Computed values

Compound, Space group, Case, experiment, Method, Remark, Result
Y2Ni3PCl, R3m, +2% uniaxial strain along [0001], -, DFT-PBE, -, atomic volume 18 Å³ per atom
Ga4Se3S, P3m1, -, -, PBE+D3(BJ), -, lattice constant a 3.740 Å; lattice constant c 15.77 Å; ρ_calc 4.761 g cm⁻³; mean NN distance 2.445 Å
TiSi, No. 65, -3.6% axial strain in the [001] direction, -, DFT-PBE, doubtful, E(ε) − E(0) 9.937 meV/atom
Sn2S3Se, P21/m, -, -, PBE+D3(BJ), -, atomic volume 23 Å³ per atom
alpha-Ga2O3, R-3c, -, smallest direct gap = 5.32 eV (corundum), HSE06@PBE, -, theoretical min. direct gap 4.636 eV
TiWC, No. 156, -, -, SevenNet-0 (machine-learned potential), -, ΔEf -0.6 eV atom⁻¹
CGeSi₁₀, No. 8, -, -, DFT-PBEsol, -, "near-Fermi-level density of states (DOS, window half-width ≈ 0.4 eV) 0.089 states/eV per atom"
HfZrSn₂Se₈, -, "isolated sheet, +2.4% uniaxial strain along the shortest lattice vector, other dimensions fixed", -, DFT (LDA), -, work function φ 6.1 eV
In3Sn, Cmmm, -1.5% biaxial strain in the (010) plane, "unstrained In3Sn (I4/mmm): band gap = 0 eV (a metal, no gap)", DFT-PBE, -, theoretical band gap 0.0 eV
NaAu2Ag2P4, P-3m1, -, -, RPBE, doubtful: it includes the strain energy of another functional's geometry, ΔEf 0.0 eV atom⁻¹
face-centered cubic Ru, -, -, "Ru (P63/mmc): Young's modulus = 414 GPa (static); Ru (hcp, P63/mmc): shear modulus = 173 GPa", DFT-PBE, -, "near-Fermi-level density of states (DOS, window half-width ≈ 0.2 eV) 1.114 states/eV per atom; avg. Fermi velocity vF 6.635 10⁵ m/s; polycrystalline shear modulus in the Voigt-Reuss-Hill approximation 186.8 GPa; E_VRH 465.6 GPa; elastic modulus C11 471.1 GPa; elastic modulus C12 223.4 GPa"
InB₅P₂Sb₄, No. 156, -, -, DFT (LDA), -, "near-Fermi-level density of states (DOS, window half-width ≈ 0.4 eV) 0.088 states/eV per atom"